Experiment gives bulk Te (P3121) a band gap of 0.33 eV (0 K, direct). Calculations on a (10-11)-oriented surface of t-tellurium (12.6 Å film) with HSE03 (remark: doubtful: the step to a band edge, which was taken from another method's bands, may not hold here) yield a computed band gap of 0.00 eV.
When undoped AlN (phase not stated) is measured, the band gap is 6.28 eV (5 K, direct, optical absorption). With PW91, we obtain for an oxygen dopant on a nitrogen site (O_N) in rock-salt aluminium nitride (1 in 16) a computed widest gap near the Fermi level of 4.295 eV and a computed gap between filled and empty levels of 0.000 eV.
Calculations on a neutral fluorine vacancy (V_F) in BaZnBO3F in #174 (28-atom cell) with PBE+D3 (remark: doubtful) yield a net spin moment of the cell of 0.000 μB and a largest spin moment on one atom of 0.000 μB.
Calculations on Al7P3Sb4 in #5 with PET-OMat-S (machine-learned potential) yield a formation energy of -0.32 eV/atom.
Calculations on a (001) film of PtGa (about 8 Å thick, with Al for the outermost Pt) with DFT (PBE) yield a mean distance to the nearest neighbour of 2.568 Å, a height between the outermost atoms of 5.901 Å and a distance from a replaced site to the nearest atom of the rest of the film of 2.614 Å.
With DFT (PBE), we obtain for a neutral Ga-on-Sb antisite (next to 1 Al and 3 Ga) in GaAl2Sb3 in P3m1 (24-atom cell) a mean outward shift of the defect site's first shell of neighbours of -0.111 Å and a largest shift of a host atom of 0.142 Å.
Calculations on a two-dimensional (2D) nanosheet of InGaSSe in #156 (4 layers) with HSE06@PBE yield a computed band gap of 1.49 eV.
Calculations on a (100)-oriented surface of Au3CuSn4 in #12 (5.4 Å film) with PW91 yield a work function of 4.12 eV.